| Crystal | System | Method | Remark | Energy relative to AbA BcB stacking under an applied field of 2 V/nm [meV per unit cell] |
|---|---|---|---|---|
| parallel-stacked MoSe2-on-WSe2 heterobilayer in the AbA CaC configuration | sites lettered from the bottom, anions in capitals, strained to a common lattice, in an applied vertical field D/ε0, positive upward, atoms held fixed | rev-vdW-DF2 | not checked against measurements | 0.05 |